According to HSE06-D3(BJ)//r²SCAN+rVV10 with a ωB97M-V cluster correction, the reaction O-WCl4* + BEt3 → O-WEtCl3* + BEt2Cl (ligand swap with a co-reactant; following O-H* + WCl5 → O-WCl4* + HCl; the grafted W is bonded to one O and one OH of the surface) on hydroxylated α-cristobalite SiO₂(101) with 4.9 single silanols per nm² (slab model with a 1.63 nm² lateral cell) (remark: not checked against measurements; the reference surface relaxed to a lower form) has an adsorption energy before reaction (negative if bound) of -0.66 eV, a reaction energy from separated reactants to separated products of -0.02 eV, an energy of the adsorbed products relative to the separated reactants, before desorption of -0.28 eV and a desorption energy of the gaseous product of 0.26 eV.